First-principles data

Calculations on Cu6Ge2Y in P4/mmm, #123 with r2SCAN meta-GGA yield a per-atom electron population of the occupied Y(4d) states of 2.2, an occupied Y 4d band center relative to the Fermi level of -2.78 eV, a per-atom electron population of the occupied Cu(3d) states of 9.8, an occupied Cu 3d band center relative to the Fermi level of -3.21 eV, a per-atom electron population of the occupied Ge(4s) states of 1.4 and an occupied Ge 4s band center relative to the Fermi level of -9.48 eV.

Calculations on CaPd3P2 in C2/m with r2SCAN meta-GGA yield a per-atom electron population of the occupied Pd(4d) states of 9.3, an occupied Pd 4d band center relative to the Fermi level of -3.59 eV, a per-atom electron population of the occupied P(3p) states of 3.8 and an occupied P 3p band center relative to the Fermi level of -4.43 eV.

Calculations on PtGeF6 in C2/m with r²SCAN+rVV10 yield a per-atom electron population of the occupied F(2p) states of 5.5 and a DOS-weighted average of E − E_VBM over occupied F 2p states of -4.99 eV.

With r²SCAN+rVV10, we obtain for Br4MgNaTl in P21/m, #11 a per-atom electron population of the occupied Tl(6s) states of 2.0, a DOS-weighted average of E − E_VBM over occupied Tl 6s states of -3.23 eV, a per-atom electron population of the occupied Tl(6p) states of 0.8, a per-atom electron population of the occupied Br(4p) states of 5.6 and a DOS-weighted average of E − E_VBM over occupied Br 4p states of -1.37 eV.

With r²SCAN+rVV10, we obtain for C14H12BrF3O2 in P21, #4 a per-atom electron population of the occupied C(2p) states of 2.7, a DOS-weighted average of E − E_VBM over occupied C 2p states of -4.68 eV, a per-atom electron population of the occupied H(1s) states of 0.7, a DOS-weighted average of E − E_VBM over occupied H 1s states of -4.88 eV, a per-atom electron population of the occupied O(2p) states of 4.4 and a DOS-weighted average of E − E_VBM over occupied O 2p states of -4.15 eV.

With r2SCAN meta-GGA, we obtain for MnO6Pt2 in P-31m, #162 a per-atom electron population of the occupied Mn(3d) states of 4.9, a DOS-weighted average of E − E_VBM over occupied Mn 3d states of -3.77 eV, a per-atom electron population of the occupied Pt(5d) states of 7.6, a DOS-weighted average of E − E_VBM over occupied Pt 5d states of -4.20 eV, a per-atom electron population of the occupied O(2p) states of 4.9 and a DOS-weighted average of E − E_VBM over occupied O 2p states of -4.20 eV.

Calculations on C3H10NBr in P21/m, #11 with r²SCAN+rVV10 yield a per-atom electron population of the occupied C(2p) states of 3.1, a DOS-weighted average of E − E_VBM over occupied C 2p states of -5.08 eV, a per-atom electron population of the occupied H(1s) states of 0.6, a DOS-weighted average of E − E_VBM over occupied H 1s states of -5.27 eV, a per-atom electron population of the occupied N(2p) states of 2.9 and a DOS-weighted average of E − E_VBM over occupied N 2p states of -6.69 eV.

Calculations on MgRh2Si2 in I4/mmm, #139 with r2SCAN meta-GGA yield a per-atom electron population of the occupied Rh(4d) states of 8.5, an occupied Rh 4d band center relative to the Fermi level of -3.50 eV, a per-atom electron population of the occupied Si(3p) states of 3.0 and an occupied Si 3p band center relative to the Fermi level of -4.35 eV.